Computed values

Calculations on Ca$_{4}$SbBr$_{5}$ (Cmmm, no. 65) with DFT-HSE06 yield a calculated bandgap of 2.46 eV. With DFT-r2SCAN, we obtain for Pr$_{3}$O$_{4}$Br (Cmcm, no. 63) a lattice thermal conductivity along the a axis at room temperature from the Boltzmann transport equation with r2SCAN of 5.61 W/mK, a lattice thermal conductivity along the b axis at room temperature (BTE, r2SCAN) of 2.76 W/mK, a r2SCAN BTE lattice thermal conductivity along c at room temperature of 4.58 W/mK, a MFP below which phonons contribute 50% of κ$_{lat}$ at room temperature (r²SCAN, BTE) of 12.3 nm, a r2SCAN-BTE orientationally averaged lattice thermal conductivity at room temperature in the isotopically pure limit of 4.33 W/mK and a four-phonon (4ph) share of scattering among the phonons responsible for heat transport at room temperature from the Peierls–Boltzmann equation in r2SCAN of 13.7 %. Calculations on Bi3AsS3 (P21/m) with DFT-r2SCAN yield a magnetic moment per atom of 0.00 μB/atom. With DFT-r2SCAN, we obtain for ZnTeO$_{4}$ (P2/c, no. 13) a ρ$_{calc}$ of 6.38 g/cm³, an energy above the convex hull of competing phases of -19 meV per atom and a cohesive energy per atom of 3.77 eV/atom. Calculations on Rb$_{2}$AgPS$_{4}$ (P-1, no. 2) with BSE on r2SCAN yield a S K-edge linear dichroism of 0.63 Mb and a BSE depth of the lowest-energy S K-edge XAS peak below the CBM of 1.8 eV. Calculations on HgZnS2 (R3m) with DD-RSH-CAM with spin-orbit coupling yield a calculated smallest vertical gap relative to the band gap E$_{g}$, both from DD-RSH-CAM of 0.00 eV. Calculations on SrGaGeH (P3m1) with Boltzmann equation in r2SCAN+rVV10 yield a wave-like tunneling fraction of the lattice thermal conductivity at room temperature from the Boltzmann transport equation with r2SCAN of 0.71 %, a ratio of κ$_{L}$ in the most conductive direction to that in the least conductive at room temperature (Boltzmann transport, r²SCAN) of 1.62, a smallest principal value of the lattice thermal conductivity tensor at room temperature from the Boltzmann transport equation with r²SCAN of 6.67 W/mK, a r2SCAN Boltzmann-equation mean phonon linewidth relative to frequency at room temperature of 0.84 %, an average lattice thermal conductivity at room temperature from the Boltzmann transport equation with r2SCAN of 9.43 W/mK and an orientationally averaged lattice contribution to the thermal conductivity for a crystallite size of 20 nm at room temperature (vdW-corrected r2SCAN) of 3.96 W/mK. With DFT-r2SCAN, we obtain for a (001) slab of YRu$_{2}$Si$_{2}$ (I4/mmm, no. 139) a work function Φ of 2.39 eV.